Computed values

| compound | symmetry | functional | result | measured |
|---|---|---|---|---|
| MoAs2 (molybdenum diarsenide) | C2/m | LDA (VWN) | calculated band gap 0.00 eV | band gap 0 eV (a metal, no gap) |
| Sr2ScNbO6 | C2/m | HSE | volume 13.1 Å³/atom | - |